First-principles data

Within harmonic transition-state theory on r2SCAN+rVV10//rev-vdW-DF2, the reaction SiHCl3* → SiCl3* + H* on W(110) (remark: the same calculation in rev-vdW-DF2 missed its lab check on barriers; it probably has a faster way to split; the saddle is mainly another motion than the bond's breaking) is found to have a log10 of the forward rate constant in s⁻¹ (200 °C) of 10.2, a log10 of the forward rate constant in s⁻¹ (300 °C) of 10.6, a log10 of the forward rate constant in s⁻¹ (400 °C) of 10.8, a log10 of the backward rate constant in s⁻¹ (300 °C, per site at unit coverages) of -9.8 and a log10 of the reaction probability per collision from the gas (300 °C) of -0.1. Within harmonic transition-state theory on RPBE//rev-vdW-DF2, the reaction Mo(NH2)Cp2* → MoCp2* + NH2* on Mo/N-terminated β-Mo2N(001) is found to have a log10 of the forward rate constant in s⁻¹ (200 °C) of 7.9, a log10 of the forward rate constant in s⁻¹ (300 °C) of 8.8, a log10 of the forward rate constant in s⁻¹ (400 °C) of 9.5 and a log10 of the backward rate constant in s⁻¹ (300 °C, per site at unit coverages) of 5.7. Within harmonic transition-state theory on optB88-vdW//rev-vdW-DF2, the reaction CH3C(O)CHCHCHCH* + O* → CH3C(O)CHCHCHC* + OH* on Ru(0001) (remark: the same calculation in rev-vdW-DF2 missed its lab check on barriers; close to its periodic image, so may depend on the cell's size) is found to have a log10 of the forward rate constant in s⁻¹ (200 °C, per site at unit coverages) of -1.3, a log10 of the forward rate constant in s⁻¹ (300 °C, per site at unit coverages) of 1.2, a log10 of the forward rate constant in s⁻¹ (400 °C, per site at unit coverages) of 3.0 and a log10 of the backward rate constant in s⁻¹ (300 °C, per site at unit coverages) of 4.6. Within harmonic transition-state theory on optB88-vdW//rev-vdW-DF2, SiHCH₃* → CH₃* + SiH* on Ni-terminated δ-Ni₂Si(100) (b < a < c) (remark: the same calculation in rev-vdW-DF2 missed its lab check on barriers) is found to have a log10 of the forward rate constant in s⁻¹ (200 °C) of 2.2, a log10 of the forward rate constant in s⁻¹ (300 °C) of 4.0, a log10 of the forward rate constant in s⁻¹ (400 °C) of 5.2 and a log10 of the backward rate constant in s⁻¹ (300 °C, per site at unit coverages) of 8.7.